Simulation summary

[DFT-r2SCAN] Hf0.625Cr0.375O2 (space group P21/c), random alloy: mean sizes of spin moments in atomic spheres (Cr) = 1.71 μB
[DFT-r2SCAN] Mn0.25In0.75Pd3 (space group I4/mmm), substitutionally disordered alloy: mean sizes of spin moments in atomic spheres (Mn) = 4.24 μB
[r2SCAN+U] Co0.75Mg0.25F2 (space group P4_2/mnm), substitutionally disordered alloy: mean sizes of spin moments in atomic spheres (Co) = 2.64 μB
[DFT-r2SCAN] Co2Mn0.25Ti0.75Sn (space group Fm-3m), substitutionally disordered alloy: mean sizes of spin moments in atomic spheres (Co) = 1.18 μB, mean sizes of spin moments in atomic spheres (Ti) = 0.29 μB, mean sizes of spin moments in atomic spheres (Mn) = 3.61 μB
[r2SCAN+U] Sr6YMn0.5Sc0.5(BO3)6 (space group P-1), substitutionally disordered alloy: mean sizes of spin moments in atomic spheres (Mn) = 3.40 μB
[DFT-r2SCAN] La3Ir0.75Nb0.25O7 (space group Cmcm), substitutionally disordered alloy: mean sizes of spin moments in atomic spheres (Ir) = 0.79 μB, mean sizes of spin moments in atomic spheres (O) = 0.06 μB
[DFT-r2SCAN] Cr0.75Ni0.25Si (space group P2_13), substitutionally disordered alloy: mean sizes of spin moments in atomic spheres (Cr) = 1.33 μB
[DFT-r2SCAN] Zn0.875Cu0.125WO4 (space group P2/c), random alloy: mean sizes of spin moments in atomic spheres (Cu) = 0.70 μB
[r2SCAN+U] Ni0.7Mg0.3Au2F8 (space group P2_1/c), substitutionally disordered alloy: mean sizes of spin moments in atomic spheres (Ni) = 1.74 μB
[DFT-r2SCAN] Cu0.75Ag0.25CrSe2 (space group R3m), substitutionally disordered alloy: mean sizes of spin moments in atomic spheres (Cr) = 2.94 μB, mean sizes of spin moments in atomic spheres (Se) = 0.08 μB
[DFT-r2SCAN] Cr0.5Nb1.5B3 (space group Cmcm), substitutionally disordered alloy: mean sizes of spin moments in atomic spheres (Cr) = 2.07 μB
[DFT-r2SCAN] GdGa0.375Sc0.625O3 (space group Pnma), substitutionally disordered alloy: mean sizes of spin moments in atomic spheres (Gd) = 6.85 μB
[r2SCAN+U] Lu0.625Y0.375VO3 (space group Pnma), random alloy: mean sizes of spin moments in atomic spheres (V) = 1.52 μB
[r2SCAN+U] CaNi0.25Fe0.75Si2O6 (space group C2/c), random alloy: mean sizes of spin moments in atomic spheres (Fe) = 3.45 μB, mean sizes of spin moments in atomic spheres (Ni) = 1.73 μB
[r2SCAN+rVV10] Zr0.762Mo0.238S2 (space group P-3m1), substitutionally disordered alloy: mean sizes of spin moments in atomic spheres (Mo) = 0.70 μB
[DFT-r2SCAN] Co2Mn0.5Nb0.5Ga (space group Fm-3m), substitutionally disordered alloy: mean sizes of spin moments in atomic spheres (Co) = 0.91 μB, mean sizes of spin moments in atomic spheres (Mn) = 3.23 μB, mean sizes of spin moments in atomic spheres (Nb) = 0.19 μB